Calculated properties

| Compound | Method | Remark | Decadic logarithm of k∞ in s⁻¹ at a temperature of 200 °C | Decadic logarithm of k∞ in s⁻¹ at a temperature of 300 °C | Decadic logarithm of k∞ in s⁻¹ at a temperature of 400 °C |
|---|---|---|---|---|---|
| the gas-phase reaction Si(OiPr)4 → SiH(OiPr)3 + Me2CO | transition-state theory on r2SCAN-D4//PBE0-D3(BJ) | not checked against measurements | -17.5 | -12.1 | -8.2 |
| the gas-phase reaction Si(NMe2)3(OEt) → SiH(NMe2)3 + MeCHO | transition-state theory on ωB97M(2)//PBE0-D3(BJ) | not checked against measurements | -20.5 | -14.6 | -10.5 |
| gas-phase reaction InH2(NiPr2) → InH + HNiPr2 | transition-state theory on PBE0-D3(BJ) | not checked against measurements | -7.2 | -3.6 | -1.1 |
| the gas-phase reaction WO2HBr → WO2 + HBr | transition-state theory on ωB97M(2)//PBE0-D3(BJ) | not checked against measurements; the saddle lies below the separated products | -24.9 | -17.6 | -12.6 |
| the gas-phase reaction Al(NHMe)3 → AlH(NHMe)2 + HN=CH2 | transition-state theory on ωB97M-V//PBE0-D3(BJ) | not checked against measurements | -8.2 | -4.5 | -1.9 |
| gas-phase reaction Ge(OMe)2 → GeH(OMe) + HCHO | transition-state theory on r2SCAN-D4//PBE0-D3(BJ) | not checked against measurements; the saddle lies below the separated products | -5.5 | -2.2 | 0.2 |
| gas-phase reaction AsH2(OEt) → AsH + EtOH | transition-state theory on ωB97M(2)//PBE0-D3(BJ) | not checked against measurements; the products need a change of spin | -10.1 | -5.9 | -3.0 |
| gas-phase reaction Zn(nPr)Cl → ZnHCl + propene | transition-state theory on ωB97M-V//PBE0-D3(BJ) | not checked against measurements | -10.0 | -6.0 | -3.1 |
| gas-phase reaction SiF3(OEt) → SiHF3 + MeCHO | transition-state theory on r2SCAN-D4//PBE0-D3(BJ) | not checked against measurements | -19.1 | -13.4 | -9.4 |
| gas-phase reaction Y(OEt)3 → Y(OH)(OEt)2 + C2H4 | transition-state theory on r2SCAN-D4//PBE0-D3(BJ) | not checked against measurements | -16.3 | -11.1 | -7.4 |
| gas-phase reaction GaMe2(OiPr) → GaHMe2 + Me2CO | transition-state theory on ωB97M-V//PBE0-D3(BJ) | not checked against measurements; the saddle lies below the separated products | -0.5 | 1.9 | 3.5 |
| gas-phase reaction Ta(NtBu)(NEt2)3 → Ta(NtBu)(NHEt)(NEt2)2 + C2H4 | transition-state theory on PBE0-D3(BJ) | not checked against measurements | -17.0 | -11.7 | -7.9 |
| gas-phase reaction Sb(OEt)3 → SbH(OEt)2 + MeCHO | transition-state theory on CCSD(T)//PBE0-D3(BJ) | not checked against measurements | -8.0 | -4.4 | -1.8 |
| the gas-phase reaction SiH3(NMe2) → SiH4 + MeN=CH2 | transition-state theory on ωB97M(2)//PBE0-D3(BJ) | not checked against measurements | -24.0 | -17.5 | -12.9 |
| gas-phase reaction HfCpEt3 → HfCpHEt2 + C2H4 | transition-state theory on PBE0-D3(BJ)//ωB97M-V | not checked against measurements; the saddle lies below the separated products | -1.7 | 0.7 | 2.5 |
| gas-phase reaction Cu(OMe) → CuH + HCHO | transition-state theory on r2SCAN-D4//PBE0-D3(BJ) | not checked against measurements | 1.2 | 3.3 | 4.7 |